DFT results

- Rh2Al3 (P-3m1), (10-10) surface, 10.8 Å film: r²SCAN+SOC E$_{vac}$ − E$_F$ 4.5 eV
- Nb$_6$WRh (I4/mmm), (100) face, 11.4 Å thick film: r2SCAN E$_{vac}$ − E$_F$ 4.4 eV